DFT results

## Sc6Al2O [Fm-3m]
DFT-PBEsol results
lowest q = 0 optical phonon frequency ν_opt (minus sign if imaginary): 106.0 cm-1

## Fe2PdNi2 [#127]
DFT-PBEsol results
lowest q = 0 optical phonon frequency ν_opt (minus sign if imaginary): 59.98 cm-1